DFT results

| formula | symmetry | functional | result |
|---|---|---|---|
| MgFe2SnO6 | R3 | r2SCAN+U | spontaneous polarization P<sub>s</sub> 98.9 μC/cm2; upper limit of the energy barrier to polarisation reversal 177 meV/atom; upper bound on the polar well depth 53.0 meV/atom; upper bound on the ideal switching field 98.9 MV/cm; energy of the nonpolar reference structure relative to the polar phase 53.0 meV/atom |
| Ba2Sc2O5 | Ima2 | r²SCAN | spontaneous polarization P<sub>s</sub> 3.7 μC/cm2; upper limit of the energy barrier to polarisation reversal 12.4 meV/atom; upper bound on the polar well depth 12.4 meV/atom; upper bound on the ideal switching field 50.1 MV/cm; energy of the nonpolar reference structure relative to the polar phase 12.4 meV/atom |
| AgCrSe<sub>4</sub>Zr | Imma | r²SCAN | spontaneous polarization P<sub>s</sub> 0.0 μC/cm2 |
| Mg<sub>2</sub>S<sub>2</sub>SeZn | Cmc2<sub>1</sub> | r²SCAN | spontaneous polarization P<sub>s</sub> 56.8 μC/cm2; upper limit of the energy barrier to polarisation reversal 96.4 meV/atom; upper bound on the polar well depth 96.4 meV/atom; upper bound on the ideal switching field 28.8 MV/cm; energy of the nonpolar reference structure relative to the polar phase 96.4 meV/atom |
| Cd<sub>2</sub>MgO<sub>3</sub> | Cmc2<sub>1</sub> | r²SCAN | spontaneous polarization P<sub>s</sub> 64.5 μC/cm2; upper limit of the energy barrier to polarisation reversal 18.5 meV/atom; upper bound on the polar well depth 6.0 meV/atom; upper bound on the ideal switching field 12.3 MV/cm; energy of the nonpolar reference structure relative to the polar phase 6.0 meV/atom |
| AuOSY | P222<sub>1</sub> | r²SCAN | spontaneous polarization P<sub>s</sub> 0.0 μC/cm2 |
| HgRb<sub>6</sub>S<sub>4</sub> | P6<sub>3</sub>mc | r2SCAN+rVV10 | spontaneous polarization P<sub>s</sub> 2.0 μC/cm2; upper limit of the energy barrier to polarisation reversal 41.8 meV/atom; upper bound on the polar well depth 41.8 meV/atom; upper bound on the ideal switching field 133 MV/cm; energy of the nonpolar reference structure relative to the polar phase 41.8 meV/atom |
| Mg<sub>2</sub>O<sub>6</sub>ScTa | R3 | r²SCAN | spontaneous polarization P<sub>s</sub> 82.8 μC/cm2; upper limit of the energy barrier to polarisation reversal 79.9 meV/atom; upper bound on the polar well depth 46.7 meV/atom; upper bound on the ideal switching field 51.8 MV/cm; energy of the nonpolar reference structure relative to the polar phase 46.7 meV/atom |
| SrAl12O19 | P63mc | r²SCAN | spontaneous polarization P<sub>s</sub> 5.3 μC/cm2; upper limit of the energy barrier to polarisation reversal 0.6 meV/atom; upper bound on the polar well depth 0.6 meV/atom; upper bound on the ideal switching field 3.2 MV/cm; energy of the nonpolar reference structure relative to the polar phase 0.6 meV/atom |
| Ba<sub>4</sub>CaCu<sub>2</sub>F<sub>28</sub>Fe<sub>4</sub> | C2 | r2SCAN+U | spontaneous polarization P<sub>s</sub> 4.7 μC/cm2; upper limit of the energy barrier to polarisation reversal 9.1 meV/atom; upper bound on the polar well depth 2.0 meV/atom; upper bound on the ideal switching field 92.9 MV/cm; energy of the nonpolar reference structure relative to the polar phase 2.0 meV/atom |
| LaNb<sub>3</sub>O<sub>9</sub> | C2 | r²SCAN | spontaneous polarization P<sub>s</sub> 33.7 μC/cm2; upper limit of the energy barrier to polarisation reversal 1.1 meV/atom; upper bound on the polar well depth 1.1 meV/atom; upper bound on the ideal switching field 1.1 MV/cm; energy of the nonpolar reference structure relative to the polar phase 1.1 meV/atom |
| Ag<sub>2</sub>BaNb<sub>2</sub>O<sub>7</sub> | Imm2 | r²SCAN | spontaneous polarization P<sub>s</sub> 35.0 μC/cm2; upper limit of the energy barrier to polarisation reversal 10.5 meV/atom; upper bound on the polar well depth 7.5 meV/atom; upper bound on the ideal switching field 11.9 MV/cm; energy of the nonpolar reference structure relative to the polar phase 7.5 meV/atom |